Simulation summary

At the r2SCAN+rVV10 with HSE06 band edges level, Cl<sub>Sb</sub> in ordered Ga<sub>0.5</sub>Al<sub>0.5</sub>Sb [P-4m2] (an ordered alloy, in the growth that favours it most, with chemical potentials relative to the elements of -2.45 eV for Cl and -0.41 eV for Sb) (remark: not checked against measurements) shows a formation energy with Fermi level at valence band top (charge +2) of 1.28 eV, a formation energy with Fermi level at valence band top (charge +1) of 1.95 eV, a formation energy with Fermi level at valence band top (charge 0) of 2.55 eV, a formation energy with Fermi level at valence band top (charge -1) of 3.60 eV, a formation energy with Fermi level at valence band top (charge -2) of 4.83 eV and a formation energy with Fermi level in mid gap of 2.38 eV.

According to RPBE on r2SCAN geometries, vacancy-mediated migration of Zn in RuSi [Pm-3m] (on Si's site, paired with a vacancy of Si) (remark: not checked against measurements; activation energies built on it missed their lab check) has a migration barrier (in all three dimensions) of 1.76 eV and a top of the highest hop in which the guest moves (above the lowest guest-vacancy pair) of 1.76 eV.

At the PBEsol ΔSCF on r2SCAN+rVV10 geometries level, a Br atom (bonded to 3 Co of the surface; one of 3 alike) of reacted SiBr4 (split into BrSi (on Co) and 3 × Br (on Co)) on adsorbate-free Co(0001) (coverage 1.19 per nm²) (remark: its lab check passed, but had no case like this; other products may be lower) shows a core-level Br 3d5/2 binding energy (from the Fermi level, calibrated to one measured line) of 68.99 eV.

At the LC-ωPBE-D3(BJ)/SMD//B3LYP-D4 level, the aqueous reaction H2O + Si(OH)3(Si(OH)3) → SiH(OH)3 + Si(OH)4 (undissociated molecules at 1 mol/L in pure water, no explicit solvent) (remark: checked against only a few measurements) shows a Gibbs energy of reaction at 25 °C of -128.9 kJ/mol.

According to harmonic transition-state theory on rev-vdW-DF2, HCOOH* → HCOO* + H* on Cp-precovered Rh(111) (1.3 Cp/nm²) (1.57 nm² cell) (remark: this method missed its lab check on clean surfaces' barriers) has a log10 of the forward rate constant in s⁻¹ (200 °C) of 11.8, a log10 of the forward rate constant in s⁻¹ (300 °C) of 12.0, a log10 of the forward rate constant in s⁻¹ (400 °C) of 12.1 and a log10 of the backward rate constant in s⁻¹ (300 °C, per site at unit coverages) of 5.1.

According to LC-ωPBE-D3(BJ)/SMD//B3LYP-D4, the reaction SiH(OH)(SiH<sub>2</sub>)<sub>5</sub> + OH⁻ in water that cleaves the ring Si-Si bond SiH(OH)-SiH<sub>2</sub> (cluster model of amorphous silicon) (3 further explicit waters, etchant at 1 mol/L, associative path) (remark: this method missed its lab check; the change with temperature is unreliable) has a log10 of the Eyring rate per bond in s⁻¹ (80 °C, 1 mol/L of etchant) of 4.2.

At the HSE06 ΔSCF on r2SCAN+rVV10 geometries level, a surface Zr atom (bonded to 6 O, and to Cl of the adsorbate; 1.6 Å below the adsorbate-free surface's top heavy atom) beside the adsorbed product of the step O-H* + TaCl5 → O-TaCl4* + HCl on hydroxylated monoclinic ZrO<sub>2</sub>(-111) surface (4.5 bridging OH/nm²) (coverage 0.75 per nm²) (remark: its lab check passed, but had no case like this; the product may have lower forms; less sure for a transition metal in a compound) shows a core-level Zr 3d5/2 binding-energy shift (relative to the substrate's own line) of -0.21 eV.

At the DFT (r2SCAN) level, Be migration by the vacancy mechanism in ScAl [Pm-3m] (on Sc's site, paired with a vacancy of Sc) (remark: not checked against measurements; may not be converged with the cell's size) shows a solute-vacancy binding energy (positive if they attract) of 0.19 eV.

According to HSE06 ΔSCF on r2SCAN geometries, the nearest metal to an H on metal at interstitial H (charge -1) in amorphous In-Ga-O with In:Ga = 2:1 (remark: not checked against measurements; a learned potential made the glass; without the cell's charged background, about 0.2 eV higher per unit of positive charge; some sites aren't minima in HSE06; some sites include a lasting rearrangement of the glass; most sites probably have a lower form) has a core-level Ga 2p binding-energy shift (relative to its element's mean in the defect-free film, mean over 11 sites where that is Ga) of -0.36 eV, a core-level Ga 2p binding-energy shift (relative to its element's mean in the defect-free film, lowest of 11 sites where that is Ga) of -0.69 eV, a core-level Ga 2p binding-energy shift (relative to its element's mean in the defect-free film, highest of 11 sites where that is Ga) of -0.04 eV, a core-level Ga 2p binding-energy shift (relative to its element's mean in the defect-free film, mean over the 5 sites where it's bonded to 3 O and 1 H) of -0.36 eV and a core-level Ga 2p binding-energy shift (relative to its element's mean in the defect-free film, mean over the 5 sites where it's bonded to 4 O and 1 H) of -0.32 eV.

At the HSE06 on r2SCAN geometries level, a Zn atom (bonded to 3 O and 1 H; to 4 O without the defect; 1.68 Å from the defect) at an O vacancy with one H 4.0 Å away (charge -1; as H on metal; the missing O was bonded to 4 Zn; the metals nearest to the vacant site are In at 1.9 Å, Zn at 2.0 Å, Zn at 2.0 Å, Zn at 2.0 Å and In at 3.2 Å) in amorphous In-Zn-O with In:Zn = 1:5 (remark: such values missed their lab check; a learned potential made the glass; it may ionize in a larger cell; metals trap two of the electrons, and in HSE06 such forms are almost never as stable as charge +1) shows a quadrupole coupling C_Q of ⁶⁷Zn of 13.6 MHz.

At the DFT (r2SCAN) level, a Zn atom (bonded to 4 O; 2.56 Å from the defect) at an O vacancy holding one H (charge +1; as H on metal; the missing O was bonded to 1 In and 3 Zn; nearest metals Zn at 1.9 Å, Zn at 2.0 Å, In at 2.3 Å, Zn at 2.6 Å and Zn at 3.4 Å) in amorphous In-Zn oxide (In:Zn = 1:2) (remark: such values missed their lab check; a learned potential made the glass) shows a quadrupole coupling C_Q of ⁶⁷Zn of 53.5 MHz and a field-gradient asymmetry η of 0.21.

At the RPBE-D3(0) on r2SCAN+rVV10 geometries level, one F atom on free-standing monolayer h-BN with a 21.8° tilt boundary of pentagons and heptagons, with B-B bonds (the relaxed defect's two sides differ, and one is called the upper, at the transition state for passing through) (remark: bonds of the sheet break open) shows a net spin moment of 1 μB.

According to ωB97M-V/SMD//B3LYP-D4, the aqueous cleavage of the Ge-Si bond of Ge(OH)2-Si on an edge of a ten-atom cage cut from silicon and capped with H, as on a (100) face, with Si elsewhere (a cluster model of SiGe) by HF (3 further explicit waters, etchant at 1 mol/L, a second alternative to the lowest path found, direct path with no adduct) (remark: this method missed its lab check; ωB97M-V's barriers for Ge and SiGe are far above those from measured etch rates) has a Gibbs energy barrier at 25 °C (largest rise from the reactants or any minimum reached first) of 133.0 kJ/mol.

At the DD-PBE0 on HSE06 geometries level, the Ti<sub>Mg</sub>–V<sub>Mg</sub> center in MgO (charge -1, spin 1/2, about Cs symmetry, nucleus: Mg with 6 O at 2.09 to 2.12 Å, 3.04 Å from the atom with the most spin, mean of 2 alike) shows a quadrupole coupling eQVzz/h of ²⁵Mg of -1.02 MHz and a net spin on the atom (in its Voronoi cell) of 0.001 electrons.

At the r2SCAN+rVV10 level, the band of the torsion of OH bonded to Si (mixed with the torsion of NH2 bonded to N; 3 modes per cell) at the reacting site after the step O-MoCl4* + N2H4 → O-MoCl3(NHNH2)* + HCl (earlier: MoCl5 binds at O-H and loses Cl as HCl) on α-cristobalite SiO<sub>2</sub>(101) with a single-silanol density of 4.9 nm⁻² (1.6 nm² cell) (remark: such values missed their lab check in r2SCAN+rVV10; the product may have lower forms; less sure, as it couples to atoms that were held) shows a harmonic wavenumber of the band's lowest mode of 530 cm-1 and a harmonic wavenumber of the band's highest mode of 545 cm-1.

At the DFT (r2SCAN) level, heavily doped InSb (F-43m) with 1.56% substitution of In by Si ([Si] = 2.3×10²⁰ cm⁻³) (periodic array of neutral dopants, at the undoped r2SCAN+rVV10 lattice, no spin-orbit coupling) (remark: the same calculation in HSE06 missed its lab check; the sampled k-points may miss some valleys) shows a rise of the absorption edge (undoped host with as many electrons in jellium) of 0.886 eV, an optical effective mass (undoped host with as many electrons in jellium) of 0.160 m_e and a unscreened plasma energy (undoped host with as many electrons in jellium) of 1.39 eV.

According to HSE06 ΔSCF on r2SCAN geometries, a Ga atom (neighbours O at 1.88, 1.89, 1.90, 2.04 and 2.09 Å; nearest metal In at 3.13 Å; 2.39 Å from the defect) at interstitial H (charge +1; as a hydroxyl; nearest metals Zn at 2.3 Å, Ga at 2.4 Å, In at 2.6 Å, Ga at 3.0 Å and In at 3.0 Å) in amorphous In-Ga-Zn-O (In:Ga:Zn = 3:2:1) (remark: not checked against measurements; a learned potential made the glass; without the cell's charged background, about 0.2 eV higher per unit of positive charge) has a core-level Ga 2p binding-energy shift (relative to its element's mean in the defect-free film) of 0.22 eV.

At the r2SCAN+rVV10 with HSE06 band edges level, interstitial Pt in rhombohedral Bi2Te3 [R-3m] (remark: a lower state may be missing; a further charge may be stable; this method missed its lab check) shows an only stable charge of 0.00 e.

According to PW6B95-D3(BJ)//ωB97X-D3(BJ), the gas-phase protolysis ScCp2Cl + CH3OH → Sc(CH3O)CpCl + CpH (remark: the same calculation in ωB97M-V missed its lab check on transition metals' reaction enthalpies) has a reaction enthalpy at 298 K of 38.0 kJ/mol.

According to a mean-field microkinetic model on r2SCAN+rVV10//rev-vdW-DF2 (worse than guessing on published processes), thermal (non-plasma) ALD of TiSi<sub>2</sub> on the Si/Ti-terminated C54-TiSi<sub>2</sub>(131) surface (lattice axes a < b < c), TiF<sub>4</sub> first, then Si<sub>2</sub>Cl<sub>6</sub>, then H<sub>2</sub> (doses: 10 Pa for 2 s then 100 Pa for 10 s then 100 Pa for 10 s, with 5 s purges) (remark: this model missed its lab check; some by-products' volatility is assumed; no growth of TiSi2; that may be false, as this functional puts deposition too far uphill; not yet steady; the outcome rests on a by-product's vapour pressure, which is very unsure) has a net Si growth per cycle (400 °C) of -0.037 atoms/nm² and a net Ti growth per cycle (400 °C) of -0.0099 atoms/nm².

According to LAK on r2SCAN geometries, an In atom (bonded to 5 O; 3.46 Å from the defect) at interstitial H (charge -1; as H on metal; nearest metals Zn at 1.6 Å, In at 2.0 Å, Zn at 2.4 Å, Zn at 2.6 Å and Zn at 3.2 Å) in amorphous In-Ga-Zn-O (In:Ga:Zn = 5:1:6) (remark: such values missed their lab check, which had only other elements; a learned potential made the glass; usually not the lowest form at this charge; includes a lasting rearrangement of the glass; the sign means little, as η is near 1) has a quadrupole coupling C_Q of ¹¹⁵In of -148 MHz.

At the DFT-LDA level, defective BaZrO<sub>3</sub> in the perovskite structure with 2 H_int and 1 barium vacancy per 8-formula-unit cell (lowest arrangement found, stress-free, space group Pmm2, pseudocubic axes a ≤ b ≤ c) (remark: not checked against measurements) shows a lattice constant a of 4.119 Å, a lattice constant b of 4.143 Å, a lattice constant c of 4.169 Å, a volume per formula unit of 71.14 Å³ and a mean bond angle at the anions that join octahedra of 166.7 degrees.

According to r2SCAN molecular dynamics, the N knock-on in Si<sub>2</sub>N<sub>2</sub>O (sinoite structure, axes c < b < a, bonded to 3 Si, 200-atom cell at 0 K, kicked about 3° off [001], 63° from pointing at a bonded neighbour, on a line that passes 0.2 Å from the N atom 4.8 Å ahead, one trajectory after a recoil of 61.6 eV) has a potential energy over the perfect crystal's (at 2.32 fs) of 4.28 eV, a potential energy over the perfect crystal's (at 3.5 fs) of 7.21 eV, a potential energy over the perfect crystal's (at 5.12 fs) of 11.58 eV, a potential energy over the perfect crystal's (at 7.69 fs) of 27.16 eV, a potential energy over the perfect crystal's (at 11.58 fs) of 19.72 eV and a potential energy over the perfect crystal's (at 17.21 fs) of 21.94 eV.

At the one-shot HSE06 on r2SCAN+rVV10 orbitals and geometries level, an unsupported w-ZnO(0001) film (P6_3mc, 7 cation layers) (2×2 cell, with 2 × (OH⁻ added on the positive face and H⁺ added on the negative face), doped with 1 Mg for Zn per 36 Å² cell, dopants in the outermost cation layer at the polarization's positive face) (remark: not checked against measurements; sensitive to the arrangement of H; the k-mesh can miss a band edge) shows an ionisation energy (polarization's positive face) of 5.23 eV, an ionisation energy (polarization's negative face) of 5.76 eV, an electron affinity (polarization's positive face) of 2.60 eV, an electron affinity (polarization's negative face) of 3.13 eV and a calculated band gap (counting any surface states) of 2.63 eV.

According to r2SCAN with HSE06 band edges, Co<sub>i</sub> in cubic Y<sub>2</sub>O<sub>3</sub> (in the growth that favours it most, with chemical potentials relative to the elements of 0 eV for Co) (remark: a lower state may be missing; the defect may not keep this charge in a larger cell; not checked against measurements) has a formation energy with Fermi level at valence band top (charge -3) of 19.86 eV.

According to DFT (r2SCAN), an O atom (bonded to 1 In and 2 Ga; 3.10 Å from the defect) at an O vacancy (charge 0; the missing O was bonded to 2 Ga and 1 Zn; nearest metals Ga at 1.3 Å, Zn at 1.9 Å, Ga at 2.7 Å, Zn at 2.8 Å and In at 3.4 Å) in amorphous In-Ga-Zn oxide (In:Ga:Zn = 2:1:2) (remark: not checked against measurements; a learned potential made the glass; includes a lasting rearrangement of the glass; with the core hole its sign may differ) has an initial-state O 1s binding-energy shift (relative to its element's mean in the defect-free film) of 0.09 eV and an initial-state O 1s binding-energy shift (relative to the same atom without the defect) of -0.15 eV.

At the DD-PBE0 on HSE06 geometries level, the Be<sub>Si</sub>–Cl<sub>C</sub> center in 4H-SiC (4H polytype, charge 0, spin 1/2, on the hexagonal site of C and the quasi-cubic site of Si, about C1 symmetry) shows a net spin on all the Be atoms of 0.00 electrons, a net spin on all the C atoms of 0.28 electrons, a net spin on all the Cl atoms of 0.02 electrons and a net spin on all the Si atoms of 0.70 electrons.

According to PBEsol on r2SCAN geometries, an extra Sb atom in phosphosilicate glass with one P to eight Si (Fermi level at mid-gap) (remark: not checked against measurements; the glass is a bond-switching model) has a most stable charge state of 1 e.

According to PBE0-D3(BJ)/SMD//B3LYP-D4, the aqueous cleavage of the Si-C bond of SiF3-CH2SiH3 (a cluster model of SiC or SiCO) by water (helped by NH3) (3 further explicit waters, etchant at 1 mol/L, associative path) (remark: this method missed its lab check; the change with temperature is unreliable) has a log10 of the Eyring rate per bond in s⁻¹ (80 °C, 1 mol/L of etchant) of -6.5.

At the PBEsol ΔSCF on r2SCAN+rVV10 geometries level, a C atom (bonded to H and 2 C, and to Cu of the surface; one of 3 alike) of intact adsorbed Ru(EtCp)2 on adsorbate-free Cu(100) (coverage 0.99 per nm²) (remark: its lab check passed, but had no case like this; partly dissociated, with a bond stretched by over 18%) shows a core-level C 1s binding energy (from the Fermi level, calibrated to one measured line) of 284.33 eV.

At the ωB97M-V//ωB97X-D3(BJ) level, the gas-phase ligand exchange PtH(CH3)2Cp + SiH4 → PtH2(CH3)Cp + SiH3CH3 shows a Eckart tunneling factor at the highest transition state (100 °C) of 1.1, a Eckart tunneling factor at the highest transition state (200 °C) of 1.1, a Eckart tunneling factor at the highest transition state (300 °C) of 1 and a Eckart tunneling factor at the highest transition state (400 °C) of 1.

At the r2SCAN on r2SCAN+rVV10 geometries level, a C atom (bonded to 3 H and Si; one of 3 alike) of intact adsorbed SiHMe3 on clean β-Si<sub>3</sub>N<sub>4</sub>(0001) surface (coverage 0.67 per nm²) (remark: the surface is metastable, as it has a lower form; at best metastable, as a reacted form is lower) shows a Bader charge of C (ground state) of -0.76 e, a Bader charge of C (with the core hole, counting its charge) of -1.42 e, an adsorbate's gain of Bader electrons with the core hole (which overstates the charge transfer) of 0.11 and a range of the initial-state C 1s shifts over the like atoms (highest less lowest) of 0.21 eV.